Computed values

With DD-PBE0 on HSE06 geometries, we obtain for Si on Al's site next to a vacancy of N in wurtzite AlN (P63mc) (charge -3, spin 1/2, about Cs symmetry, nucleus: Al with 4 N at 1.81 to 1.93 Å, 3.24 Å from the atom with the most spin, mean of 2 alike) a ²⁷Al C$_Q$ of -9.43 MHz and an integrated spin magnetization in the atom's Voronoi volume of -0.001 electrons.